Simulation summary

PBEsol+DMFT predicts that SnMoZrS<sub>6</sub> in P3m1 has a largest local d moment surviving at long times in the paramagnet of 0.479 μB, a largest instantaneous d-electron local moment of 1.928 μB and a mass enhancement m*/m of 1.440.

r²SCAN+rVV10 predicts that Pb<sub>2</sub>Se<sub>3</sub> in R-3c (biaxially strained by -1% in the (0001) plane) has a cell length a of 7.236 Å, a unit cell dimension c of 20.00 Å, a density of 7.156 g/cm³, an average nearest-neighbor distance ⟨d<sub>NN</sub>⟩ of 2.860 Å, a shortest bond length from Se to its first coordination sphere of 2.860 Å and a first-shell Se bond distance (max.) of 2.969 Å.

mBJ gives Ga<sub>3</sub>Ca<sub>3</sub>Si<sub>2</sub>SbO<sub>14</sub> in P321 an electron effective mass m* of 0.66 mₑ.

LDA predicts that Li<sub>2</sub>Ba<sub>2</sub>SbBi in P-6m2 has a theoretical minimum direct band gap of 0.695 eV.

HSE06 gives NiW<sub>2</sub>TiSi<sub>4</sub> in Pm an average volume per atom of 13.6 Å³/atom.

PBEsol predicts that Al<sub>4</sub>Pt<sub>2</sub>Mn in R-3m has an average volume per atom of 14.8 Å³/atom.

rVV10 predicts that C<sub>14</sub>H<sub>14</sub>N<sub>4</sub>O<sub>6</sub> in P-1 has an electron effective mass m* of 4.18 mₑ.

PET-OMat-S (machine-learned potential) predicts that Mg3Cu4Ga in I4/mmm has a min. optical phonon freq. at Γ (imag. as negative) of 55.34 cm-1.